nitrogen interstitial impurity at the Σ3 (111)[1-10] symmetric tilt grain boundary of CsCl-type RhAl, one solute atom per 0.61 nm² by RPBE (remark: not checked against measurements) -> minimum segregation energy over all sites, referenced to an interstitial site in bulk RhAl (negative = attractive) -1.06 eV
interstitial O at the coincidence interface of RhAl(110) with O-terminated α-quartz SiO2(0001), one solute atom per 1.25 nm², matched at 10:6 surface cells, rotated by 0°, SiO2 strained by 0.9% and -1.1% by r2SCAN (remark: not checked against measurements; an idealized interface, with no sites tried inside the SiO2; the partner has distorted) -> minimum segregation energy over all sites, referenced to an interstitial site in bulk RhAl (negative = attractive) -2.89 eV